DFT results

formula  symmetry  system  method  remark  calculated VBM–CBM gap [eV]  lab value
Ag2 Cu3 Ir1  P2/m, No. 10  -  HSE12s  -  0.0  -
ErMnNi4  F-43m  -  HSE06 hybrid DFT  -  0.0  -
Sr2MgZn  P4/mmm  +3.38% shear strain between [100] and [001]  HISS  -  0.0  -
Al2 Ga1 N4 Sc1  Cm, No. 8  -  TASK  -  2.9  -
Al2 Ga1 N2 P1  Cm, No. 8  -  HSE06 hybrid DFT  -  0.9  -
Al2 Cu1 Ir1  Fm-3m, No. 225  -  optB88-vdW  -  0.0  -
orthorhombic Sb2Se3  Pnma  +1% uniaxial strain along [001]  HSE06+D3  -  1.5  unstrained Sb2Se3 (orthorhombic, Pnma): band gap = 1.2 eV
Ag1 B1 Cd2 O4  I-42m, No. 121  -  WC  -  0.0  -
Br1 Cd1 Cl5 Ir1 Rb1  P1, No. 1  -  r2SCAN meta-GGA  -  2.5  -
As1 B5 N3 P1  Imm2, No. 44  at 2 GPa  GW (G0W0@HSE06)  -  1.6  -
Mg1 S2 Te2 Zn3  Pm, No. 6  -  vdW-DF3-opt1  -  0.6  -
Cd3 La1 Y2  P-3m1, No. 164  -  WC  -  0.0  -
germanium(IV) selenide  Pa-3, No. 205  using the PbSe2 cell parameters  TASK  -  0.9  unstrained GeSe2 (amorphous): optical gap = 2.24 eV (298 K, approximate)
Al6 Si5  R-3c, No. 167  -  r2SCANh  -  1.2  -
B3 magnesium selenide  -  -1.5% isotropic strain within the (001) plane  r2SCAN meta-GGA  -  3.3  unstrained MgSe (zinc blende, F-43m): band gap = 4.05 eV (300 K)
Ge3 Si4 Sn1  Pm, No. 6  -  r2SCAN+SOC  doubtful: the gap is so narrow that the bands may be crossed or inverted  0.1  -